DFT (r2SCAN) gives Mo6Nb5Sc [Immm, no. 71] a plasma energy of 5.78 eV, a root-mean-square Fermi velocity of 4.87 ×10⁵ m/s, a ρ_0λ product of 8.02 ×10⁻¹⁶ Ω m², a lowest plasma frequency ω_p of 5.29 eV, a plasma frequency along the direction where it is highest of 6.53 eV and a ρ_0λ along the best axis of 6.41 ×10⁻¹⁶ Ω m².